At the RPBE level, a pair made of a Ti atom occupying a Mo lattice site and an O atom occupying a S lattice site in molybdenite (molybdenum(IV) sulfide) (#194) (2H polytype, lattice fixed to experiment, defect charge 0, point group Cs) shows a bond length r(O–Ti) in the defect centre of 2.010 Å. According to r²SCAN+rVV10, a surface O atom (bonded to Ti, and to Ti of the adsorbate; 0.1 Å below the adsorbate-free surface's top heavy atom) beside the adsorbed product of the step O-TiI3* + H2O → O-TiI2(OH)* + HI (earlier: TiI4 binds at O-H and loses I as HI) on (001)-oriented anatase TiO2 after surface hydroxylation (4.7 × 10¹⁴ terminal OH groups/cm²) (areal coverage of 0.78 per square nanometer) (remark: the real surface's full reconstruction is left out; the product may have lower forms) has a bond distance R(O–Ti) of 1.82 Å and an O–Ti bond length to the adsorbate of 1.76 Å.